Simulation summary

Within r2SCAN+rVV10, a surface O atom (bonded to 3 Al, and to Al of the adsorbate; 0.2 Å below the adsorbate-free surface's top heavy atom; one of 3 alike) beside intact adsorbed AlMeCl2 on bare α-Al2O3(0001) (coverage 0.73 per nm²) is found to have a smallest bond length d(O–Al) of 1.79 Å, a distance from O to its farthest bonded Al neighbor of 2.01 Å and a substrate–adsorbate bond distance d(O–Al) of 1.86 Å.